{"formula": "alpha-quartz O₂Si", "case": "Pb_Si, global-minimum configuration found for each charge state", "xc": "HSE06", "remark": "the supercell may bias an open shell's anisotropy; not checked against measurements", "(0/-1) charge transition level above the VBM at -1.5% hydrostatic volume change [eV]": 4.668, "(0/-1) charge transition level above the VBM at +1.5% hydrostatic volume change [eV]": 4.574, "ε(0/-1) − E_VBM at -2% biaxial (001) strain [eV]": 4.730, "CTL (0/-1) from the valence band edge at -1% strain, [100] uniaxial loading, most favourable orientation [eV]": 4.636, "CTL (0/-1) from the valence band edge at +1% strain, [100] uniaxial loading, most favourable orientation [eV]": 4.567}
{"formula": "hexagonal La₂O₃", "case": "Hᵢ-N_O associate, global-minimum configuration found for each charge state", "xc": "HSE06", "remark": "the pair may not be bound; not checked against measurements", "(0/-2) charge transition level above the VBM at -1.5% hydrostatic volume change [eV]": 4.115, "(0/-2) charge transition level above the VBM at +1.5% hydrostatic volume change [eV]": 4.091, "ε(0/-2) − E_VBM at -2% biaxial (001) strain [eV]": 4.111, "ε(0/-2) − E_VBM at +2% biaxial (001) strain [eV]": 3.989, "ε(0/-2) − E_VBM under [100] uniaxial stress at -1% strain [eV]": 4.075, "ε(0/-2) − E_VBM under [100] uniaxial stress at +1% strain [eV]": 4.086}
{"formula": "GaN", "case": "V_N-V_Ga associate, global-minimum configuration found for each charge state", "xc": "HSE06", "remark": "its two charges lie on unlike sites or axes; not checked against measurements", "(-1/-2) charge transition level above the VBM at -1.5% hydrostatic volume change [eV]": 1.828, "(-1/-2) charge transition level above the VBM at +1.5% hydrostatic volume change [eV]": 1.833, "ε(-1/-2) − E_VBM at -2% biaxial (001) strain [eV]": 1.676, "ε(-1/-2) − E_VBM at +2% biaxial (001) strain [eV]": 1.799, "CTL (-1/-2) from the valence band edge at -1% strain, [100] uniaxial loading, most favourable orientation [eV]": 1.816, "CTL (-1/-2) from the valence band edge at +1% strain, [100] uniaxial loading, most favourable orientation [eV]": 1.836}
{"formula": "Si", "case": "Ir_Si, global-minimum configuration found for each charge state", "xc": "HSE06", "(+1/0) charge transition level above the VBM at -1.5% hydrostatic volume change [eV]": 0.607, "(+1/0) charge transition level above the VBM at +1.5% hydrostatic volume change [eV]": 0.614, "(+1/0) transition level above the valence band maximum under -2% biaxial (001) in-plane strain, for the lowest-energy orientation [eV]": 0.401, "(+1/0) transition level above the valence band maximum under +2% biaxial (001) in-plane strain, for the lowest-energy orientation [eV]": 0.372, "CTL (+1/0) from the valence band edge at -1% strain, [110] uniaxial loading, most favourable orientation [eV]": 0.507}